Q: What does HSE06 (relaxed in HSE06) give for interstitial H in a-InGaZnO4 cooled at a rate of 3 K ps⁻¹ (averaged over sites) (remark: a learned potential made the glass; not checked against measurements; only 11 of 32 sites gave a value; in r2SCAN it would probably ionise first at some sites; a larger cell would probably lower r2SCAN's barrier at most sites)?
A: The lowest saddle-point energy relative to the metal-bound H state for a single hop to a hydroxyl, q = -1 is 1.16 eV.